First-principles data

Compound	System	Theory	Shortest Ru-Mo distance from the solute [Å]	Ru solute charge from Bader analysis [e]	V_Voronoi of the Ru solute [Å³]
Ru impurity at the bcc-Mo Σ13(510)[001] STGB	most stable solute configuration, Γ = 1/0.76 atoms/nm²	DFT-r2SCAN	2.52	-0.88	15.6